Simulation summary

compound & symmetry & case & method & remark & result \\
\hline
tetragonal Mg5Pt3 (101) surface & #140 & 7.0 Å thick & N12 & doubtful & density of states within about 0.2 eV of the Fermi level 0.380 states/eV per atom \\
hexagonal Co3Ru (11-20) surface & #187 & 5.1 Å thick & DFT-PBEsol & - & density of states within about 0.2 eV of the Fermi level 1.370 states/eV per atom; spin polarisation near the Fermi level -31.02 %; largest spin moment on one atom 1.892 μB \\
monoclinic Co3Ni2Pt (110) surface & #12 & 9.7 Å thick & N12 & - & density of states within about 0.2 eV of the Fermi level 1.445 states/eV per atom; spin polarisation near the Fermi level -76.46 %; largest spin moment on one atom 1.846 μB \\
tetragonal AsBiCa2 (110) surface & #123 & 12.5 Å thick & DFT-r2SCAN & - & density of states within about 0.2 eV of the Fermi level 0.504 states/eV per atom \\
La3Pt2NiSn3 & P-62m & (10-10) surface, 13.1 Å film & DFT-PBEsol & - & density of states within about 0.2 eV of the Fermi level 0.518 states/eV per atom \\
cubic AuW (110) surface & #221 & 9.0 Å thick & DFT-PBEsol & - & density of states within about 0.2 eV of the Fermi level 1.227 states/eV per atom \\
Ba3O & Cmme & (110) surface, 9.0 Å film & DFT-PBEsol & - & density of states within about 0.2 eV of the Fermi level 1.276 states/eV per atom \\
cubic AgLaYZn (110) surface & #216 & 10.3 Å thick & DFT-HSE06 & - & density of states within about 0.2 eV of the Fermi level 0.657 states/eV per atom \\
SbSe & C2/m & sheet, 2 layers & TM & - & density of states within about 0.2 eV of the Fermi level 0.054 states/eV per atom \\
hexagonal Cu2GePd6 (10-10) surface & #189 & 12.5 Å thick & DFT-PBEsol & - & density of states within about 0.2 eV of the Fermi level 0.508 states/eV per atom \\
ThCo & - & (001) film, about 8 Å thick, with Ru for the outermost Co & DFT-PBEsol & - & density of states within about 0.2 eV of the Fermi level 0.858 states/eV per atom \\
Fe2RhZr3 & - & (110)-oriented film, ~9 Å slab cut parallel to the {110} planes of the cubic parent structure & DFT-HSE06 & - & density of states within about 0.2 eV of the Fermi level 0.406 states/eV per atom; spin polarisation near the Fermi level -12.38 %; largest spin moment on one atom 2.452 μB \\